Calculated properties

triclinic ordered HgSe0.75S0.25 (P-1) by HSE12 → strong-absorption onset (α = 10 μm⁻¹) 3.386 eV, index of refraction at 589 nm 2.914, extinction coefficient κ (λ = 589 nm) 0.000, index of refraction at 193 nm 1.696, extinction coefficient κ (λ = 193 nm) 2.502
monoclinic CdLi4N2 (C2/m) by PBE0-1/3 → strong-absorption onset (α = 10 μm⁻¹) 4.060 eV, reflectance at 589 nm 15.98 %, index of refraction at 589 nm 2.332, extinction coefficient κ (λ = 589 nm) 0.000, index of refraction at 193 nm 1.719, extinction coefficient κ (λ = 193 nm) 1.389
hexagonal Mg3S2Se (P63mc), pressurized to 2 GPa by r2SCAN → strong-absorption onset (α = 10 μm⁻¹) 5.125 eV, reflectance at 589 nm 12.87 %, index of refraction at 589 nm 2.119, extinction coefficient κ (λ = 589 nm) 0.000, index of refraction at 193 nm 2.912, extinction coefficient κ (λ = 193 nm) 1.661
Pb3SnSe3Te (Amm2) by r2SCAN → strong-absorption onset (α = 10 μm⁻¹) 1.330 eV, reflectance at 589 nm 56.90 %, index of refraction at 589 nm 5.818, extinction coefficient κ (λ = 589 nm) 2.741, index of refraction at 193 nm 0.903, extinction coefficient κ (λ = 193 nm) 1.319
CuAu-ordered InCuS2 (P-4m2), +0.8% (001) biaxial strain by rMS-RPBEl → strong-absorption onset (α = 10 μm⁻¹) 1.665 eV, reflectance at 589 nm 24.28 %, index of refraction at 589 nm 2.710, extinction coefficient κ (λ = 589 nm) 0.743, index of refraction at 193 nm 1.855, extinction coefficient κ (λ = 193 nm) 1.653; vs expt.: unstrained InCuS2 (chalcopyrite, I-42d): refractive index 2.6
hexagonal N (P63/mmc), pressurized to 1 GPa by HSE06+D3 → strong-absorption onset (α = 10 μm⁻¹) 9.920 eV, reflectance at 589 nm 2.638 %, index of refraction at 589 nm 1.388, extinction coefficient κ (λ = 589 nm) 0.000, index of refraction at 193 nm 1.470, extinction coefficient κ (λ = 193 nm) 0.000; vs expt.: N2 (solid) at ambient pressure: refractive index 1.22 (at 488 nm, 60 K)
tetragonal In7N2P5 (I-4m2) by HSE06 → strong-absorption onset (α = 10 μm⁻¹) 2.021 eV, reflectance at 589 nm 28.71 %, index of refraction at 589 nm 3.217, index of refraction at 193 nm 1.856, extinction coefficient κ (λ = 193 nm) 2.519
Be2Zn2STe3 (Pmm2), at 1 GPa by PBEsol → strong-absorption onset (α = 10 μm⁻¹) 2.848 eV, reflectance at 589 nm 28.16 %, index of refraction at 589 nm 3.260, extinction coefficient κ (λ = 589 nm) 0.072, index of refraction at 193 nm 1.664, extinction coefficient κ (λ = 193 nm) 2.697
orthorhombic PdK2S2 (Cmc21) by HSE06 → strong-absorption onset (α = 10 μm⁻¹) 3.258 eV, reflectance at 589 nm 17.06 %, index of refraction at 589 nm 2.407, extinction coefficient κ (λ = 589 nm) 0.000, index of refraction at 193 nm 1.993, extinction coefficient κ (λ = 193 nm) 1.248
tetragonal SnPb2O4 (I4/mmm), pressurized to 3 GPa by B3LYP → strong-absorption onset (α = 10 μm⁻¹) 3.806 eV, reflectance at 589 nm 17.22 %, index of refraction at 589 nm 2.419, extinction coefficient κ (λ = 589 nm) 0.000, index of refraction at 193 nm 2.595, extinction coefficient κ (λ = 193 nm) 1.236; vs expt.: SnPb2O4 (lead-tin yellow type I, P42/mbc) at ambient pressure: refractive index 2.29 (at 589 nm)
cubic Kr (Fm-3m) by LDA → strong-absorption onset (α = 10 μm⁻¹) 7.591 eV, reflectance at 589 nm 5.258 %, index of refraction at 589 nm 1.595, extinction coefficient κ (λ = 589 nm) 0.000, index of refraction at 193 nm 1.810, extinction coefficient κ (λ = 193 nm) 0.000; vs expt.: Kr (solid, Fm-3m): refractive index 1.346 (at 546.1 nm, solid at the triple point)
tetragonal ordered Cd0.8Zn0.2S (I-4m2), -1.6% (001) biaxial strain by r2SCAN → strong-absorption onset (α = 10 μm⁻¹) 3.209 eV, reflectance at 589 nm 19.69 %, index of refraction at 589 nm 2.569, index of refraction at 193 nm 2.408, extinction coefficient κ (λ = 193 nm) 1.738
In2CaF4 (I4/mmm) by evGW0@r²SCAN → strong-absorption onset (α = 10 μm⁻¹) 3.566 eV, reflectance at 589 nm 16.24 %, index of refraction at 589 nm 2.350, extinction coefficient κ (λ = 589 nm) 0.000, index of refraction at 193 nm 0.784, extinction coefficient κ (λ = 193 nm) 1.199
Xe (Im-3m) by r²SCAN+D3(BJ) → strong-absorption onset (α = 10 μm⁻¹) 7.654 eV, reflectance at 589 nm 4.536 %, index of refraction at 589 nm 1.541, extinction coefficient κ (λ = 589 nm) 0.000, index of refraction at 193 nm 1.787, extinction coefficient κ (λ = 193 nm) 0.000; vs expt.: Xe (solid, Fm-3m): refractive index 1.49 (at 488 nm, 60 K)
monoclinic ordered KAlSe1.5S0.5 (Pm) by mBEEF → strong-absorption onset (α = 10 μm⁻¹) 4.547 eV, reflectance at 589 nm 11.07 %, index of refraction at 589 nm 1.998, extinction coefficient κ (λ = 589 nm) 0.000, index of refraction at 193 nm 2.671, extinction coefficient κ (λ = 193 nm) 1.207
orthorhombic CuLuO3 (Pbcm), +1.5% shear deformation between [010] and [001] by r2SCAN → strong-absorption onset (α = 10 μm⁻¹) 1.542 eV, reflectance at 589 nm 36.61 %, index of refraction at 589 nm 2.706, extinction coefficient κ (λ = 589 nm) 1.828, index of refraction at 193 nm 1.949, extinction coefficient κ (λ = 193 nm) 0.454
α-TeO2, +3% (001) biaxial strain by SCAN+rVV10 → strong-absorption onset (α = 10 μm⁻¹) 3.530 eV, reflectance at 589 nm 18.30 %, index of refraction at 589 nm 2.495, extinction coefficient κ (λ = 589 nm) 0.000, index of refraction at 193 nm 1.794, extinction coefficient κ (λ = 193 nm) 1.354; vs expt.: unstrained TeO2 (P41212): refractive index 2.26 (at 633 nm)
Y2SiCrO8 (I-4), at 6 GPa by mTASK → strong-absorption onset (α = 10 μm⁻¹) 2.320 eV, reflectance at 589 nm 16.96 %, index of refraction at 589 nm 2.364, extinction coefficient κ (λ = 589 nm) 0.266, index of refraction at 193 nm 1.929, extinction coefficient κ (λ = 193 nm) 0.553
cubic AgBC4N4 (P-43m), +1.6% (001) biaxial strain by r2SCAN → strong-absorption onset (α = 10 μm⁻¹) 4.572 eV, reflectance at 589 nm 6.569 %, index of refraction at 589 nm 1.689, extinction coefficient κ (λ = 589 nm) 0.000, index of refraction at 193 nm 1.605, extinction coefficient κ (λ = 193 nm) 0.006
6H-SiC, +1.5% shear deformation between [1-100] and [11-20] by r2SCAN → strong-absorption onset (α = 10 μm⁻¹) 5.050 eV, reflectance at 589 nm 20.44 %, index of refraction at 589 nm 2.651, extinction coefficient κ (λ = 589 nm) 0.000, index of refraction at 193 nm 3.970, extinction coefficient κ (λ = 193 nm) 1.247; vs expt.: unstrained SiC (α, 6H, P63mc): refractive index 2.67
monoclinic ordered Hf0.5Zr0.5Mo2O8 (C2) by HSE06 → strong-absorption onset (α = 10 μm⁻¹) 4.711 eV, reflectance at 589 nm 14.69 %, index of refraction at 589 nm 2.243, extinction coefficient κ (λ = 589 nm) 0.000, index of refraction at 193 nm 2.373, extinction coefficient κ (λ = 193 nm) 1.520
tetragonal Cd2K3F7 (I4/mmm), in the unit cell of K3Zn2F7 by GW (G0W0 from HSE06) → strong-absorption onset (α = 10 μm⁻¹) 10.01 eV, reflectance at 589 nm 2.858 %, index of refraction at 589 nm 1.407, extinction coefficient κ (λ = 589 nm) 0.000, index of refraction at 193 nm 1.459, extinction coefficient κ (λ = 193 nm) 0.000
Cu2CdSiTe4 (C2) by r2SCAN → strong-absorption onset (α = 10 μm⁻¹) 1.450 eV, reflectance at 589 nm 29.89 %, index of refraction at 589 nm 3.249, extinction coefficient κ (λ = 589 nm) 0.696, index of refraction at 193 nm 1.712, extinction coefficient κ (λ = 193 nm) 2.127
orthorhombic ordered GaP0.25As0.25Sb0.5 (Amm2), pressurized to 1.5 GPa by sX-LDA → strong-absorption onset (α = 10 μm⁻¹) 1.875 eV, reflectance at 589 nm 38.33 %, index of refraction at 589 nm 4.118, extinction coefficient κ (λ = 589 nm) 0.717, index of refraction at 193 nm 1.147, extinction coefficient κ (λ = 193 nm) 2.576
akimotoite (MgSiO3) (R-3), ε_biax = +3% in the (11-20) plane, all other strains zero by TASK → strong-absorption onset (α = 10 μm⁻¹) 8.927 eV, reflectance at 589 nm 5.446 %, index of refraction at 589 nm 1.609, extinction coefficient κ (λ = 589 nm) 0.000, index of refraction at 193 nm 1.716, extinction coefficient κ (λ = 193 nm) 0.000; vs expt.: unstrained MgSiO3 (clinoenstatite, P21/c): refractive index 1.66 (at 589 nm)
fcc Ar (Fm-3m) by HSE06+D3 → strong-absorption onset (α = 10 μm⁻¹) 10.72 eV, reflectance at 589 nm 1.731 %, index of refraction at 589 nm 1.303, extinction coefficient κ (λ = 589 nm) 0.000, index of refraction at 193 nm 1.347, extinction coefficient κ (λ = 193 nm) 0.000; vs expt.: refractive index 1.291 (solid, at 589 nm, 20 K)
SnGaSiN3 (Cc) by SCAN+rVV10 → strong-absorption onset (α = 10 μm⁻¹) 2.618 eV, reflectance at 589 nm 25.21 %, index of refraction at 589 nm 3.017, extinction coefficient κ (λ = 589 nm) 0.000, index of refraction at 193 nm 2.260, extinction coefficient κ (λ = 193 nm) 1.402
SrSnO3 (Imma), +1% biaxial strain in the (100) plane by HSE06 → strong-absorption onset (α = 10 μm⁻¹) 4.761 eV, reflectance at 589 nm 9.669 %, index of refraction at 589 nm 1.903, extinction coefficient κ (λ = 589 nm) 0.000, index of refraction at 193 nm 2.087, extinction coefficient κ (λ = 193 nm) 0.252
tetragonal WCaS4 (I41/a) by r2SCAN → strong-absorption onset (α = 10 μm⁻¹) 2.007 eV, reflectance at 589 nm 33.43 %, index of refraction at 589 nm 3.619, extinction coefficient κ (λ = 589 nm) 0.642, index of refraction at 193 nm 1.688, extinction coefficient κ (λ = 193 nm) 1.701
2H-WTe2, pressurized to 1 GPa by HSE06 → strong-absorption onset (α = 10 μm⁻¹) 1.767 eV, reflectance at 589 nm 41.75 %, index of refraction at 589 nm 4.418, extinction coefficient κ (λ = 589 nm) 0.991, index of refraction at 193 nm 1.618, extinction coefficient κ (λ = 193 nm) 2.527
orthorhombic B4BiAsSb2 (Amm2), -0.8% (001) biaxial strain by evGW0@r²SCAN → strong-absorption onset (α = 10 μm⁻¹) 3.148 eV, reflectance at 589 nm 31.23 %, index of refraction at 589 nm 3.533, extinction coefficient κ (λ = 589 nm) 0.047, index of refraction at 193 nm 2.223, extinction coefficient κ (λ = 193 nm) 3.244
trigonal MgPbSrH6 (P3m1), +3.6% shear deformation between [0001] and [1-100] by r2SCAN → strong-absorption onset (α = 10 μm⁻¹) 3.215 eV, reflectance at 589 nm 22.44 %, index of refraction at 589 nm 2.800, extinction coefficient κ (λ = 589 nm) 0.000, index of refraction at 193 nm 1.475, extinction coefficient κ (λ = 193 nm) 1.547